First-principles data

Within transition-state theory on optB88-vdW//r2SCAN+rVV10, bis(ethylcyclopentadienyl)ruthenium adsorbed on a full inhibitor layer of butyl(dimethylamino)dimethylsilane (bound by SiMe2(nBu)(NMe2) + H* → SiC6H15* + C2H7N; 0.7 per nm²) on model SiOCH: methylated a-SiO₂, 2.8 Si-CH₃ nm⁻², 1.4 OH nm⁻² (1.45 nm² surface unit cell) (remark: not checked against measurements; one patch of a glass that a learned potential made; the slab may have a lower form; with estimated vibrations) is found to have an Arrhenius desorption activation energy of the intact molecule at 250 °C of 0.79 eV, a log10 of the rate constant for non-dissociative desorption in s⁻¹ at 150 °C of 8.9, a log10 of the rate constant for non-dissociative desorption in s⁻¹ at 250 °C of 10.7 and a log10 of the rate constant for non-dissociative desorption in s⁻¹ at 350 °C of 11.9.